DFT results

rev-vdW-DF2 run on low-cristobalite SiO2(101) (single-silanol coverage: 4.9 nm⁻²), band of the O-H stretch of OH bonded to Si (one mode per cell) at the reacting site before the step O-SiMe3* + Sn(NMe2)4 → O-Sn(NMe2)3* + SiMe3(NMe2) (earlier: SiMe3(NMe2) binds at O-H and loses NMe2 as HNMe2), supercell cross-section 1.6 nm² (remark: not checked against measurements) finished: infrared intensity (per cell, field normal to the surface) = 27 km/mol